DFT results

We ran DFT-LDA on Li2TaSbO6 (R3, no. 146) (remark: doubtful: it includes the strain energy of another functional's geometry) and found that its enthalpy of formation is -2.5 eV/atom. When BiGa2N3 (P3m1, no. 156) is calculated with DFT (r2SCAN), the enthalpy of formation is 0.0 eV/atom. We ran DFT (PBEsol) on a two-dimensional structure of Bi2InSbS6 and found that its enthalpy of formation is -0.4 eV/atom. We ran DFT (PBE) on MnFePtCo5 (Pmmm, no. 47) and found that its enthalpy of formation is 0.0 eV/atom. We ran DFT (PBE) on W2Mo2Ge3Si5 (Amm2, no. 38) and found that its enthalpy of formation is -0.2 eV/atom. We ran DFT (PBE) on Ru3MnO8 (C2/m, no. 12) and found that its enthalpy of formation is -1.2 eV/atom. When Pb2ZrSnO6 (Pmm2, no. 25) is calculated with DFT (PBE), the enthalpy of formation is -1.9 eV/atom. We ran DFT (PBE) on Pb3HfSnO7 (I4mm, no. 107) (remark: doubtful: it includes the strain energy of another functional's geometry) and found that its enthalpy of formation is -1.8 eV/atom. When HfTiV2Si4 (Pmmm, no. 47) is calculated with DFT (PBEsol), the enthalpy of formation is -0.4 eV/atom. When ZrTaC2 (Pmm2, no. 25) is calculated with PET-MAD-S 1.6 (machine-learned potential), the enthalpy of formation is -0.3 eV/atom. When NaCr11O17 (R3m) is calculated with PBE+U, the enthalpy of formation is -2.2 eV/atom. As measured, TaC (Fm-3m) has a formation enthalpy of -142 kJ/mol (298 K). When WC-type TaC is calculated with DFT (PBEsol), the enthalpy of formation is -0.2 eV/atom.